Gd0.5La1.5CuO4 in I4/mmm, No. 139, randomly mixed alloy by DFT (r2SCAN) => volume per atom 14.0 Å³ per atom